{"formula": "Mg2Cd2Te3Se", "sg": "P-4m2", "xc": "r²SCAN+rVV10", "formation energy [eV per atom]": -0.86}
{"formula": "ZnZr₆N₄", "sg": "Cmcm, no. 63", "case": "Feᵢ", "xc": "r2SCAN", "volume that one added Fe atom takes up [Å³]": 14.8, "change of the cell's net moment with one Fe atom added [μB]": 0.00}
{"formula": "Y2Fe2Si2B", "sg": "C2/m", "xc": "r2SCAN", "energy of the cheapest swap of two unlike atoms [eV]": 2.10}
{"formula": "Sm₃AgN", "sg": "Imma, no. 74", "case": "V(N)⁰", "xc": "r2SCAN", "remark": "4f moments left out", "change of the net moment by a vacancy [μB]": 0.00}
{"formula": "Ca23PdHf4O32", "sg": "Cmmm", "xc": "r2SCAN", "calculated band gap [eV]": 1.76}
{"formula": "TaNbO4", "sg": "I41", "xc": "r2SCAN", "calculated band gap [eV]": 0.47}
{"formula": "Bi₆UO₁₂", "sg": "R3̄, no. 148", "case": "(112̄0)-oriented surface", "xc": "the study of adsorption in HSE06+D4 (starting from r²SCAN's structures)", "adsorption energy of H by HSE06+D4 [eV]": -0.732}
{"formula": "pyrochlore Tl₂Pt₂O₇", "xc": "HSE06", "calculated band gap [eV]": 2.00}
{"formula": "Ti₃Ge", "sg": "P4₂/n, no. 86", "case": "spin-unpolarized", "xc": "r²SCAN+rVV10", "formation energy [eV per atom]": -0.50}
{"formula": "ZnAlSbTe", "sg": "R3m, no. 160", "case": "(011̄8)-oriented surface", "xc": "r2SCAN", "surface energy [J/m²]": 0.49}
{"formula": "Pd₆AuZn", "sg": "Fm3̄m, no. 225", "xc": "PBEsol", "net magnetic moment [μB per atom]": 0.00}
{"formula": "MgZn2Te3", "sg": "Cc", "xc": "TASK", "calculated excess of the least direct gap over the band gap in TASK [eV]": 0.00}